Simulation summary

- Cs3BP2 (Immm, no. 71): r²SCAN+rVV10 net magnetization 0.00 Bohr magnetons per atom
- AgAuSe (silver gold selenide) (Pnma, no. 62): r²SCAN+rVV10 net magnetization 0.00 Bohr magnetons per atom